crystal  case  theory  remark  O 1s binding energy shift in the initial-state approximation, relative to the O mean in the pristine film [eV]  initial-state chemical shift of the O 1s XPS binding energy from the same atom's defect-free value [eV]
low-density a-InGaZnO4 (ρ = 5.24 g/cm³)  O atom (bonded to 2 Ga and 1 Zn; 2.97 Å from the defect) at an O vacancy holding one H (charge +1; as H on metal; the missing O was bonded to 2 In and 2 Zn; nearest metals In at 2.0 Å, Zn at 2.2 Å, In at 2.2 Å, Zn at 2.3 Å and Ga at 3.4 Å)  DFT (r2SCAN)  not checked against measurements; a learned potential made the glass; without the cell's charged background, about 0.2 eV higher per unit of positive charge; with the core hole its sign may differ  -0.38  0.23